K2PdF4 in P4/mmm, O_F, 1 out of 16; r2SCAN+D3(BJ); substitutional energy 2.83 eV
LaAuAlGa5 in P4mm; r2SCAN-L (remark: doubtful: it includes the strain energy of another functional's geometry); ΔH_f -0.40 eV atom⁻¹
PtAu(10-10) slab in P6_3/mmc, d_slab = 9.7 Å; MVS; workfunction 5.17 eV
Y3PdZn3Si2(10-10) slab in P-62m, d_slab = 11.7 Å; DFT-PBEsol; density of electronic states g(E) within roughly 0.2 eV on either side of the Fermi level 0.548 states/eV per atom
D03 Fe3Al, Cd_Fe (next to 8 Fe), 1 out of 24; DFT (r2SCAN) (remark: doubtful); M_tot per cell 57.04 μB
NaFeO6I in P312, (11-20) surface, 5.0 Å film; PBEsol+U; maximum local spin moment 3.246 μB
FrInO2 in I-42d; DFT-PBEsol; ΔH_f -1.46 eV atom⁻¹
MgZr2Al in P4/mmm, neutral V_Al, 36 atoms/cell; r2SCAN+SOC; density of electronic states g(E) within roughly 0.4 eV on either side of the Fermi level 0.823 states/eV per atom